- Ge8S3Se4Te [Pm]: r2SCAN+rVV10 calculated width of the largest electronic gap close to EF 1.025 eV, calculated occupied-unoccupied gap 1.025 eV
- triclinic Mg₁₀ScZn₂ [P1̄, #2], dopants far apart: DFT (PBEsol) density of electronic states g(E) within roughly 0.4 eV on either side of the Fermi level 0.427 states/eV per atom, pair interaction energy E_int (negative values indicate attraction) -0.072 eV
- tetragonal Pd₅SbTi [P4/mmm, #123], V_Ti⁰, 28-atom simulation cell, with respect to the elemental phases: DFT (PBEsol) E_form 2.65 eV
- Ag3AuIn8 [P422]: hybrid DFT (HSE06) compression modulus 58 GPa